First-principles data

- W on Ga's site with added H near the interface of amorphous SiO2 on β-Ga2O3(-201), at a depth of 2.6 Å inside the β-Ga2O3, measured from interface 1: r2SCAN (remark: one site in one model; not checked against measurements) passivation reaction energy (negative if exothermic) exchanging atoms with H2 molecules (Fermi level at mid-gap of β-Ga2O3) -0.11 eV
- defect complex of an oxygen vacancy and an added hydrogen atom near the a-La2O3/a-HfO2 heterointerface, depth in a-HfO2 = 0.5 Å, relative to interface 1: r2SCAN (remark: one site in one model; a lower structure may be missing; the passivant doesn't stay bonded at the defect; includes a wider rearrangement of the stack; not checked against measurements) reaction energy for defect passivation using H2 molecules as source or sink of atoms, Fermi level at the middle of the amorphous La2O3 band gap (exothermic negative) -0.39 eV